Computed values

aminated m-HfO2(001) with 3.8 bridging NH2/nm² and 3.8 bridging OH/nm², surface Hf atom (bonded to 5 O and N, and to N of the adsorbate; 1.2 Å below the adsorbate-free surface's top heavy atom) beside intact adsorbed NH3, adsorbed at an areal density of 0.95/nm²
functional: HSE06 ΔSCF on r2SCAN+rVV10 geometries
remark: its lab check passed, but had no case like this; the surface is metastable, as it has a lower form; its calibration, in a metal, may not carry over; less sure for a transition metal in a compound
core-level Hf 4f7/2 binding energy (from the vacuum level of the adsorbate-free surface, calibrated to one measured line): 20.58 eV